DFT results

Task: estimate the r2SCAN meta-GGA result for Th2RhAu in P21/m.
Answer: volumetric mass density 12.72 g/cm³, decomposition energy (negative if stable) 5 meV atom⁻¹, cohesive energy Ec 6.02 eV/atom and N(EF) 0.83 per eV per atom

When EuB6 (Pm-3m) is measured, the density is 5 g/cm³.
Q: What does r2SCAN meta-GGA give for EuB6 in Pm-3m?
A: The volumetric mass density is 5.03 g/cm³, the decomposition energy (negative if stable) is -176 meV atom⁻¹, the cohesive energy Ec is 6.17 eV/atom and the N(EF) is 0.26 per eV per atom.

Q: What does r2SCAN+rVV10 give for Rb2Zn2AsP in P-6m2?
A: The volumetric mass density is 4.22 g/cm³, the decomposition energy (negative if stable) is 7 meV atom⁻¹ and the cohesive energy Ec is 2.49 eV/atom.

Task: estimate the r2SCAN meta-GGA result for ScTcSi in P-62m.
Answer: volumetric mass density 5.99 g/cm³, cohesive energy Ec 5.75 eV/atom and N(EF) 0.799 per eV per atom

Task: estimate the r2SCAN meta-GGA result for Li7TiSi in P3m1.
Answer: volumetric mass density 1.33 g/cm³, decomposition energy (negative if stable) 160 meV atom⁻¹, cohesive energy Ec 2.30 eV/atom and N(EF) 0.24 per eV per atom

Q: What does r2SCAN meta-GGA give for ErCd2Ga2 in I4/mmm?
A: The volumetric mass density is 8.54 g/cm³, the decomposition energy (negative if stable) is 75 meV atom⁻¹ and the N(EF) is 0.21 per eV per atom.

Experiment gives CsLuCdTe3 (Cmcm) a density of 6.106 g/cm³ (orthorhombic, X-ray density).
Task: estimate the r2SCAN meta-GGA result for CsLuCdTe3 in Cmcm.
Answer: volumetric mass density 5.92 g/cm³, decomposition energy (negative if stable) -9 meV atom⁻¹ and cohesive energy Ec 3.40 eV/atom

As measured, TlTe (tetragonal, I4/mcm) has a density of 8.42 g/cm³.
Q: What does r2SCAN+rVV10 give for TlTe (thallium monotelluride) in P-3m1?
A: The volumetric mass density is 7.52 g/cm³, the decomposition energy (negative if stable) is 156 meV atom⁻¹, the cohesive energy Ec is 2.55 eV/atom and the N(EF) is 0.11 per eV per atom.

Q: What does r2SCAN meta-GGA give for SrMgGa in P4/nmm?
A: The volumetric mass density is 3.62 g/cm³, the decomposition energy (negative if stable) is -25 meV atom⁻¹, the cohesive energy Ec is 2.50 eV/atom and the N(EF) is 0.55 per eV per atom.

Task: estimate the r2SCAN meta-GGA result for LaYb3Pd4 in Im-3m.
Answer: volumetric mass density 10.32 g/cm³, decomposition energy (negative if stable) 27 meV atom⁻¹, cohesive energy Ec 4.12 eV/atom and N(EF) 1.68 per eV per atom

Q: What does GGA-PBE give for LaFe2P2 in I4/mmm?
A: The volumetric mass density is 6.52 g/cm³, the decomposition energy (negative if stable) is -78 meV atom⁻¹, the cohesive energy Ec is 5.21 eV/atom and the N(EF) is 0.80 per eV per atom.

Q: What does r2SCAN meta-GGA give for Ca5Si2N6 in C2/m?
A: The volumetric mass density is 3.08 g/cm³, the decomposition energy (negative if stable) is -34 meV atom⁻¹ and the cohesive energy Ec is 5.08 eV/atom.